Crystal, Space group, System, Theory, Remark, Result
Sc2Fe3Si (scandium iron silicide), #194, "(10-10) facet, 4.2 Å film", r2SCAN meta-GGA, -, magnetic moment 1.1 μB/atom
Ga2 In2 S1 Te3, #160, -, r2SCAN meta-GGA, -, lowest optical-branch frequency at the BZ center (negative for an imaginary mode) 28.82 cm-1
intermetallic Mg2AuAg(1 1 0) surface, #225, 9.2 Å film, DFT (PBEsol), -, surface energy 1.0 J m-2
As1 P3, #8, "two-dimensional crystal, 1 layer", DFT-LDA, doubtful, E_vac − E_CBM 4.6 eV
Br2 Cl1 Cs2 F3, #156, -, HSE06 hybrid DFT, -, theoretical band gap E_g 4.4 eV
Na3CrH6 (sodium chromium hydride), #148, "Mn dopant on a Cr site, 1 in 7", r2SCAN meta-GGA, -, energy of substitution 0.6 eV
NbPdGe (niobium palladium germanide), #62, -, HSE06 hybrid DFT, -, D(E) averaged from about 0.4 eV below to about 0.4 eV above E_F 0.428 states/eV per atom
Y2ScInN4 (yttrium scandium indium nitride), #12, "Sn dopant on an In site, 1 in 4", PET-MAD-S 1.6+D3(BJ) (machine-learned potential), -, energy of substitution 0.4 eV
YGaSe2 (yttrium gallium selenide), #166, "(11-20) facet, 10.1 Å film", BEEF-vdW, -, E_vac − E_CBM 3.6 eV
C2 Hf5 N4 V1, #156, "neutral vacancy on the N sublattice (site 3 of 4), 48-atom cell", r²SCAN+D3(BJ)-ATM, "doubtful: the cells may differ in a second way, such as a distortion that only some of them made, so their differences needn't come from the stated change", D(E) averaged from about 0.4 eV below to about 0.4 eV above E_F 0.291 states/eV per atom
intermetallic ScRu2CoGa4, #166, -, PET-OMat-S (machine-learned potential), -, heat of formation -0.4 eV atom⁻¹
RbHS, Cmcm, "(100) surface, 7.3 Å film", HSE06 hybrid DFT, -, theoretical minimum direct band gap 3.825 eV